1. Mo3Fe in Pm-3n, (310) surface: DFT (PBEsol) surface energy per unit area 3.30 J m⁻²
2. Ba1 Sb2 Te4 (100) surface in Pnma: r2SCAN meta-GGA surface energy per unit area 0.25 J m⁻²
3. Cd1 S2 Zn1 (122) surface in Pmn2_1: r2SCAN meta-GGA surface energy per unit area 0.49 J m⁻²
4. Au1 Ba2 Bi1 (331) surface in Fm-3m: r2SCAN+rVV10 surface energy per unit area 0.60 J m⁻²
5. wurtzite MgTe (21-30) surface: r2SCAN+rVV10 surface energy per unit area 0.44 J m⁻²
6. Ca1 La3 Ni1 Pd11 (102) surface in Fmm2, spin polarisation off: r2SCAN meta-GGA surface energy per unit area 1.16 J m⁻²
7. Bi1 Br1 Hg3 S3 Se1 (0001) surface in P6_3mc, alternate slab termination: r2SCAN+rVV10 (remark: may be polar) surface energy per unit area 0.36 J m⁻²
8. B1 Ni1 Ta1 (101) surface in Pnma, spin polarisation off: r2SCAN meta-GGA surface energy per unit area 3.63 J m⁻²
9. N1 Ti1 (100) surface: r2SCAN meta-GGA surface energy per unit area 1.52 J m⁻²
10. K5BaNb6O18 in Immm, (130) surface: r2SCAN meta-GGA surface energy per unit area 0.99 J m⁻²
11. Cs1 N2 Nb1 (111) surface in Fd-3m: r2SCAN meta-GGA surface energy per unit area 1.17 J m⁻²
12. Cd3 Cr9 S15 Te1 (100) surface in P1: r2SCAN meta-GGA (remark: may be polar) surface energy per unit area 0.82 J m⁻²